{"formula": "AlN, layered hexagonal, buckling suppressed by constraint, Sc dopant on 16.7% of cation sites", "case": "wz (0001) in-plane lattice, ε_∥ = -2%, 1 SQS, Al40Sc8N48", "xc": "r2SCAN+rVV10", "volume per cation site [Å³]": 19.15, "c/a ratio": 1.461, "mean in-plane stress (positive if tensile) [GPa]": -46.1}
{"formula": "polar orthorhombic (Pca21) ZrO2 with Al on 6.25% of the cation sites, Ge on 3.12% of the cation sites and compensating vacancies on 1.56% of the O sites", "case": "stress-free, one quasi-random Zr29Al2GeO63 cell, uniform polarization reversal with oxygen crossing the cation planes, through Pbcm", "xc": "r2SCAN+rVV10", "remark": "the polar phase is strongly distorted", "volume per cation site (at the transition state) [Å³]": 32.62, "calculated band gap (at the transition state) [eV]": 3.7}
{"formula": "Hf0.5Zr0.5O2 (Pca2₁) doped with Ge at 6.25% of the cation sublattice", "case": "in-plane cell vectors of the polar phase's (001) plane scaled by +3% biaxial strain, own orientation of lowest energy, one special quasi-random Hf15Zr15Ge2O64 cell", "xc": "r2SCAN+rVV10", "remark": "the best-oriented polar phase is strongly distorted", "volume per cation site [Å³]": 34.75, "mean in-plane stress (positive if tensile) [GPa]": 5.1}
{"formula": "polar orthorhombic (Pca21) ZrO2 with La on 6.25% of the cation sites, compensating vacancies on 1.56% of the O sites and uncompensated vacancies on 1.56% of the O sites", "case": "stress-free, one quasi-random Zr30La2O62 cell, uniform polarization reversal through the tetragonal structure", "xc": "r2SCAN+rVV10", "remark": "an electronic state is unsure", "volume per cation site (at the transition state) [Å³]": 34.61, "calculated band gap (at the transition state) [eV]": 0.7}
{"formula": "Al:HfO2 in the antipolar Pbca phase, 6.25 cation% Al, with compensating V_O on 1.56% of O sites", "case": "stress-free, Hf30Al2O63 SQS supercell, one configuration", "xc": "r2SCAN+rVV10", "volume per cation site [Å³]": 32.46}
{"formula": "polar orthorhombic HfO2 (space group 29) with cation-site Mg at 3.12% and compensating O vacancies on 1.56% of the O sublattice", "case": "(001)-oriented film at +3% epitaxial strain, biaxial, one Hf31MgO63 special quasirandom structure, uniform switching through the Pbcm phase, oxygen ions passing through the cation planes", "xc": "r2SCAN+rVV10", "volume per cation site (at the transition state) [Å³]": 33.35, "calculated band gap (at the transition state) [eV]": 3.5}
{"formula": "polar orthorhombic (Pca21) Hf0.5Zr0.5O2", "case": "stress-free, one quasi-random Hf16Zr16O64 cell, uniform polarization reversal with oxygen crossing the cation planes, through Pbcm", "xc": "r2SCAN+rVV10", "volume per cation site (at the transition state) [Å³]": 32.64, "calculated band gap (at the transition state) [eV]": 4.7}
{"formula": "AlN, layered hexagonal, buckling suppressed by constraint, Gd dopant on 8.33% of cation sites", "case": "wz (0001) in-plane lattice, ε_∥ = +3%, 1 SQS, Al44Gd4N48", "xc": "r2SCAN+rVV10", "volume per cation site [Å³]": 20.25, "c/a ratio": 1.345, "mean in-plane stress (positive if tensile) [GPa]": -12.1}